Calculated properties

We ran HSE06 on HgMg4S5 (I4/m) and found that its theoretical bandgap is 1.5 eV.

We ran DD-r2SCANH on dimagnesium silicate (Mg2SiO4) (P-3m1) and found that its theoretical bandgap is 9.0 eV. Experiment gives Mg2SiO4 (forsterite, Pnma) a band gap of 8.7 eV (300 K, normal-incidence specular reflectance).

We ran G0W0 with spin-orbit coupling on pyrochlore La2Ti2O7 (Fd-3m) and found that its theoretical bandgap is 4.7 eV. Experimentally, La2Ti2O7 (P21) has an optical gap of 4.0 eV.

We ran r2SCAN+rVV10 on sodium pentafluorotellurate(IV) (NaTeF5) (Pbcm) and found that its theoretical bandgap is 5.6 eV.

When Cu3BiS4 (Pmn2_1) is calculated with HSE06, the theoretical bandgap is 0.0 eV.

When Au2BrCl3 (P-1) is calculated with r2SCAN+rVV10, the theoretical bandgap is 0.0 eV.

We ran HSE06 on ScY7O12 (C2/c) and found that its theoretical bandgap is 5.5 eV.

We ran HSE06 on RbAg2I3 (Cmcm) and found that its theoretical bandgap is 3.2 eV.

We ran HSE06 on BaSi6N8 (Imm2) and found that its theoretical bandgap is 4.5 eV.

We ran r2SCAN on GaOs2Nd2 (Immm) (remark: 4f levels left out) and found that its theoretical bandgap is 0.0 eV.

We ran HSE06 on La2B4O9 (P-1) and found that its theoretical bandgap is 6.9 eV.

When Sb2TeSe2 (R3m) is calculated with G0W0 with spin-orbit coupling, the theoretical bandgap is 0.3 eV.